Simulation summary

r2SCAN+SOC gives the (100) surface of Pd7BiTe2 (I4/mmm) (8.7 Å film) a computed energy band gap of 0.00 eV.
DFT (LDA) predicts that ordered Sn0.25Si0.75 (Imm2) (remark: doubtful: the gap is so narrow that the bands may be crossed or inverted) has a computed energy band gap of 0.11 eV.
Experimentally, WSi2 (hexagonal, P6222) has a band gap of 0.4 eV (film, from temperature dependence of resistivity, resistivity versus temperature). DFT (LDA) predicts that tungsten disilicide (WSi2) (Cmcm) has a computed energy band gap of 0.00 eV.
DFT-PBEsol predicts that La5PtZn4 (P4/mmm) has a computed energy band gap of 0.00 eV.